amorphous SiO2 with 4.1 OH/nm², reaction O-H* + InCp → O-In* + CpH (InCp = (cyclopentadienyl)indium) at a full inhibitor layer of (dimethylamino)trimethylsilane (bound by SiMe3(NMe2) + H* → SiC3H9* + C2H7N; 2.8 per nm²), less one molecule per cell,, 1.45 nm² cell, gas at 10 Pa by transition-state theory on ωB97M-V//r2SCAN+rVV10 (remark: not checked against measurements; one patch of a glass that a learned potential made; the slab has a lower form; with estimated vibrations) -> activation energy for reaction out of the adsorbed state from the Arrhenius equation at 250 °C 1.00 eV, decadic logarithm of the rate coefficient in s⁻¹ for reaction out of the adsorbed state at 250 °C 3.2, log10(k_−1/s⁻¹) for the reverse step at 250 °C 4.7, Arrhenius activation energy for desorption of the gaseous product at 250 °C 0.43 eV, log10 of the rate coefficient for desorption of the gaseous product in s⁻¹ at 250 °C 11.7, log10 of the reactive sticking coefficient at 250 °C -7.6